First-principles data

SevenNet-l3i5 (machine-learned potential) gives Ru2CoAl3 (P4/mmm) (remark: without LO-TO splitting) a highest zone-center phonon frequency of 341 cm-1.